Computed values

Y3Ir2Pd (P4/mmm)
functional: r2SCAN
yttrium 4d occupation number per atom: 2.1
occupied Y 4d band center relative to the Fermi level: -2.87 eV
iridium 5d occupation number per atom: 8.1
occupied Ir 5d band center relative to the Fermi level: -2.69 eV
palladium 4d occupation number per atom: 9.3
occupied Pd 4d band center relative to the Fermi level: -3.39 eV

C12H8N4S4Zn (C2/c)
functional: r2SCAN+rVV10
zinc 3d occupation number per atom: 9.9
normalized first moment of the occupied Zn 3d projected density of states about the VBM: -5.29 eV
carbon 2p occupation number per atom: 2.6
normalized first moment of the occupied C 2p projected density of states about the VBM: -5.12 eV
nitrogen 2p occupation number per atom: 3.8
normalized first moment of the occupied N 2p projected density of states about the VBM: -4.32 eV

Y8Si3Te3Se (R-3m)
functional: r2SCAN+rVV10
tellurium 5p occupation number per atom: 4.5
occupied Te 5p band center relative to the Fermi level: -3.91 eV
selenium 4p occupation number per atom: 4.7
occupied Se 4p band center relative to the Fermi level: -4.55 eV

Ba2Ag3AlGe4 (P-4m2)
functional: r2SCAN
barium 5p occupation number per atom: 6.0
occupied Ba 5p band center relative to the Fermi level: -13.50 eV
silver 4d occupation number per atom: 9.8
occupied Ag 4d band center relative to the Fermi level: -5.14 eV
aluminum 3p occupation number per atom: 2.1
occupied Al 3p band center relative to the Fermi level: -4.05 eV

KPb2CeBr8 (P2/m)
functional: r2SCAN+U
cerium 4f occupation number per atom: 1.2
normalized first moment of the occupied Ce 4f projected density of states about the VBM: -0.13 eV
bromine 4p occupation number per atom: 5.4
normalized first moment of the occupied Br 4p projected density of states about the VBM: -2.10 eV

Ba3MgMo2O9 (C2)
functional: r2SCAN+U
barium 5p occupation number per atom: 5.9
normalized first moment of the occupied Ba 5p projected density of states about the VBM: -11.91 eV
molybdenum 4d occupation number per atom: 3.5
normalized first moment of the occupied Mo 4d projected density of states about the VBM: -4.89 eV
oxygen 2p occupation number per atom: 5.1
normalized first moment of the occupied O 2p projected density of states about the VBM: -3.62 eV

LaRh3P2 (C2/m)
functional: r2SCAN
lanthanum 5d occupation number per atom: 2.2
occupied La 5d band center relative to the Fermi level: -3.25 eV
lanthanum 4f occupation number per atom: 0.2
occupied La 4f band center relative to the Fermi level: -2.23 eV
rhodium 4d occupation number per atom: 8.2
occupied Rh 4d band center relative to the Fermi level: -2.98 eV

Ta4MnGe (P4/mcc)
functional: r2SCAN
germanium 4p occupation number per atom: 3.1
occupied Ge 4p band center relative to the Fermi level: -4.18 eV